{"formula": "Y atom occupying an Mo site in amorphous MoN", "case": "unweighted average over sites", "xc": "r²SCAN", "remark": "not checked against measurements; a learned potential made the glass; the glass settled further at some sites; only 2 sites gave a value; sites were chosen for an easy hop of the host's atom", "defect-pair binding energy with a neighbouring V_Mo (positive: attractive, negative: repulsive) [eV]": 1.57, "difference in vacancy-mediated diffusion activation energy from Mo self-diffusion, taken as barrier difference less vacancy binding energy [eV]": -2.48}